First-principles data

## hexagonal Sr3Ba3As4P2 (P-62m)
r2SCAN+rVV10 results
first-neighbor distance r(P–P): 2.31 Å
first-neighbor distance r(As–As): 2.49 Å
nearest-neighbour bond length d(Sr–As): 3.18 Å
nearest-neighbour bond length d(Ba–P): 3.20 Å